Calculated properties

| crystal | symmetry | case | theory | remark | result |
|---|---|---|---|---|---|
| InP | F-43m, cubic | Li_i at the 30° P-core Shockley partial, Burgers vector 1/6⟨112⟩, line along ⟨110⟩, glide plane (111), core structure: glide set, with its core atoms paired along the line, one defect per 16.7 Å of line | HSE06 on r2SCAN geometries | the same calculation in r2SCAN missed its lab check in Si; only the best place tried, as it's hardly bound or is repelled; includes the potential of a charged line, which depends on the cell | segregation energy to the dislocation for charge state +1, sign chosen so that positive means attraction -0.05 eV |
| amorphous indium gallium oxide with an atomic In:Ga ratio of 2:1 | - | Ga atom (bonded to 5 O; 3.97 Å from the defect) at an O vacancy holding one H (charge +1; as H on metal; the missing O was bonded to 2 In and 2 Ga; nearest metals Ga at 1.8 Å, In at 2.2 Å, Ga at 2.3 Å, In at 2.4 Å and Ga at 3.4 Å) | DFT-r2SCAN | such values missed their lab check; a learned potential made the glass; the structure isn't a minimum in HSE06 | ⁷¹Ga C_Q 12.7 MHz; quadrupole asymmetry parameter η 0.52 |
| AsH3 adsorbed on the clean m-HfO2(001) surface | - | molecular adsorption, coverage 0.95 nm⁻² | rev-vdW-DF2//r2SCAN+rVV10 | not checked against measurements; the surface is metastable, as it has a lower form | E_ads (negative for stable adsorption) -0.66 eV |
| bixbyite In2O3 | Ia-3, cubic | cobalt-on-indium substitution, S6 In site, +1 charge, spin-polarized with 1 unpaired electron(s), phonon–carrier scattering neglected, defect density 1e20 cm⁻³ | HSE06 (partly with r2SCAN force constants) + T-matrix and Boltzmann transport | the same calculation in r2SCAN missed its lab check on dopants that give free carriers; the defect's scattering is probably a little low; leaves out scattering by the defect's spin or reorientation; the change in the bonds probably reaches beyond the atoms calculated | mode-averaged phonon-defect scattering rate at ν = 0.5 THz 0.012 ns⁻¹; mode-averaged phonon-defect scattering rate at ν = 1 THz 0.18 ns⁻¹; mode-averaged phonon-defect scattering rate at ν = 1.5 THz 0.88 ns⁻¹; mode-averaged phonon-defect scattering rate at ν = 2 THz 3.0 ns⁻¹; mode-averaged phonon-defect scattering rate at ν = 3 THz 27 ns⁻¹; mode-averaged phonon-defect scattering rate at ν = 4 THz 50 ns⁻¹ |
| reaction Ni(iPr-dad)2* → Ni(iPr-dad)* + iPr-dad* on Ni/Si-terminated NiSi(111) precovered with 7.8 Ni per nm² | - | 1.54 nm² cell, iPr-dad: 1,4-diisopropyl-1,4-diazabutadiene | r2SCAN+rVV10//rev-vdW-DF2 | the same calculation in rev-vdW-DF2 missed its lab check on clean surfaces' barriers; the clean surface's value is doubtful; DFT didn't follow the whole path; it binds differently on the clean surface | difference in gas-referenced transition-state energy between the covered and clean surfaces (covered − clean) -0.44 eV |
| alpha-Al2O3 | R-3c | Ca on Al's site next to Ge on Al's site, charge +2, spin 1, about C1 symmetry, nucleus: Al with 6 O at 1.80 to 2.19 Å, 2.19 Å from the atom with the most spin | PBEsol on HSE06 geometries | - | ²⁷Al quadrupolar coupling constant -6.79 MHz; net unpaired spin inside the atomic Voronoi polyhedron -0.002 electrons |
| amorphous gallium zinc oxide with an atomic Ga:Zn ratio of 1:2 | - | O atom (of a hydroxyl; neighbours Zn at 1.99 Å (which has 4 O), Zn at 2.01 Å (4 O), Zn at 2.03 Å (5 O); H at 0.985 Å; 0.99 Å from the defect) at interstitial H (charge +1; as a hydroxyl; nearest metals Zn at 2.4 Å, Zn at 2.4 Å, Zn at 2.4 Å, Ga at 2.6 Å and Zn at 2.8 Å) | HSE06 ΔSCF on r2SCAN geometries | a learned potential made the glass; includes a lasting rearrangement of the glass; without the cell's charged background, about 0.2 eV higher per unit of positive charge | O 1s core-level binding energy shift relative to the O average in the defect-free film 0.77 eV |
| TiSi2 | Fddd, orthorhombic | one Ar atom captured by the Si monovacancy, Ar neighbors: 5 Ti + 9 Si, incl. vacancy formation energy, μ(Ar) from Ar(g), μ(Si) from elemental Si | PBEsol on rescaled r2SCAN geometries | not checked against measurements | E_sol (no ZPE) 6.33 eV; ZPE-corrected solution energy (ZPE from r2SCAN) 6.37 eV |
| pair of neutral Re and Os atoms in vacuum | - | lowest-lying state found, taken as positive with the positive pole at Os | scalar-relativistic r2SCAN | - | dipole moment at a separation of 0.45 Å -0.35 D; dipole moment at a separation of 0.5 Å -0.25 D; dipole moment at a separation of 0.6 Å -0.89 D; dipole moment at a separation of 0.7 Å 0.02 D; dipole moment at a separation of 0.8 Å -1.55 D; dipole moment at a separation of 0.9 Å -0.92 D |
| reaction Ir(C2H4)2(acac)* → Ir(C2H4)(acac)* + C2H4* on Ir(111) precovered with 6.2 CH3 per nm² | - | 1.61 nm² cell, acac: acetylacetonate | harmonic transition-state theory on rev-vdW-DF2 | this method missed its lab check on clean surfaces' barriers; a lower path may have been missed; no saddle was found on the path; may be too fast, as any rise to the separated fragments isn't counted | log10 of the forward rate constant in s⁻¹ at 200 °C -3.5; log10 of the forward rate constant in s⁻¹ at 300 °C -0.5; log10 of the forward rate constant in s⁻¹ at 400 °C 1.5; common logarithm of the reaction probability per surface collision from the gas phase at 300 °C, layer blocking not included -13.0 |
| a free-standing (001) film of 2 cation layers cut from α-PbO2-type (Pbcn) TiO2 | - | indexed on a 4.5 × 5.5 × 4.9 Å cell, bare | r2SCAN+rVV10 | not checked against measurements; the film left that phase as it relaxed, and what it became depends on the search | surface excess stress per side of the slab, parallel to the 4.54 Å cell axis (negative if compressive) 0.49 N/m; half the slab's total excess 2D stress perpendicular to the 4.54 Å lattice vector (tensile positive) -3.66 N/m |
| amorphous multicomponent oxide with In, Ga and Zn cations in a mole ratio of 1:4:1 | - | O atom (bonded to 2 Ga and 1 Zn; to 2 Ga without the defect; 3.54 Å from the defect) at interstitial H (charge -1; as a hydroxyl; nearest metals Ga at 2.3 Å, Ga at 2.5 Å, Ga at 2.5 Å, Ga at 2.9 Å and In at 3.3 Å) | DFT-r2SCAN | such values missed their lab check; a learned potential made the glass; metals trap two of the electrons, and in HSE06 such forms are almost never as stable as charge +1; includes a lasting rearrangement of the glass | nuclear quadrupole coupling constant C_Q of ¹⁷O 5.19 MHz; quadrupole asymmetry parameter η 0.54 |
| dissociation of adsorbed HCOOH into adsorbed COOH and H on C2H5-precovered Ru(0001) (4.9 C2H5 per nm²) | - | slab area 1.02 × 10⁻¹⁴ cm² per cell | optB88-vdW//rev-vdW-DF2 | not checked against measurements; the layer has a lower arrangement that the search missed; the search may have missed a lower arrangement of the layer | reaction energy relative to isolated adsorbed species, without coadsorbate interactions -0.70 eV |
| alpha-cristobalite SiO2 (101) surface carrying 4.9 × 10¹⁴ single silanols/cm² | - | band of the Si-O stretch of OH bonded to Hf and Si (mixed with the torsion of OH bonded to Si; 2 modes per cell) at the reacting site before the step Hf-O-H* + ZnEt2 → Hf-O-ZnEt* + C2H6 (earlier: HfCl4 binds at O-H and loses Cl as HCl, then H2O replaces the grafted group's Cl with OH, releasing HCl (three times)), computational cell 1.6 nm² in area | DFT-PBEsol | not checked against measurements; rough, from few k-points | integrated IR absorption intensity per cell, summed over both in-plane polarisations 320 km/mol |
| interstitial O in amorphous In-Ga-Zn oxide (In:Ga:Zn = 10:1:1) | - | - | DD-PBE0 | a learned potential made the glass; not checked against measurements; it may sooner change its charge at most sites; a lower hop is often missed | standard deviation over sites of the lowest single-hop barrier (charge -2, the spare oxide ion moves on) 0.32 eV; standard deviation over sites of the lowest single-hop barrier (charge 0, the O-O bond passes to another pair of O) 0.34 eV |
| lone Fe ad-atom directly on AlN(10-10), with no layer in between | - | - | rev-vdW-DF2 | the same calculation in r2SCAN+rVV10 missed its lab check on barriers | adatom migration barrier for hopping in the most favorable direction 0.211 eV; hopping barrier in the direction with the second-lowest diffusion barrier 1.220 eV |